Computed values

HSE06 predicts that Ca2BiH2 in I4/mmm has a calculated density of 4.91 g/cm3 and an E_compound − E_competing phases of -46 meV atom⁻¹. r2SCAN gives NaLuO2 in R-3m a calculated density of 7.31 g/cm3, an E_compound − E_competing phases of -141 meV atom⁻¹ and a cohesive energy of the solid of 5.83 eV/atom. r2SCAN gives ScTaPt₆ in P4/mmm a calculated density of 18.46 g/cm3, an E_compound − E_competing phases of 6 meV atom⁻¹, a cohesive energy of the solid of 6.69 eV/atom and an electronic DOS g(EF) of 0.10 per eV per atom. r2SCAN gives Sn₂Sb₂Se₅ in P-3m1 a calculated density of 5.80 g/cm3, an E_compound − E_competing phases of 36 meV atom⁻¹ and a cohesive energy of the solid of 3.02 eV/atom. r2SCAN+rVV10 gives Na₂MnSnS₄ in P2/m a calculated density of 3.63 g/cm3, an E_compound − E_competing phases of 13 meV atom⁻¹ and a cohesive energy of the solid of 3.74 eV/atom. r2SCAN gives Y₂NiGe₆ in Amm2 a calculated density of 6.49 g/cm3, an E_compound − E_competing phases of 24 meV atom⁻¹, a cohesive energy of the solid of 4.56 eV/atom and an electronic DOS g(EF) of 0.22 per eV per atom. r2SCAN gives Mg₈ZnN₆ in P6₃/mcm a calculated density of 3.07 g/cm3, an E_compound − E_competing phases of 51 meV atom⁻¹ and a cohesive energy of the solid of 3.71 eV/atom. r2SCAN+U gives Cu₂HgO₄ in I4₁/a a calculated density of 8.38 g/cm3 and an E_compound − E_competing phases of 63 meV atom⁻¹.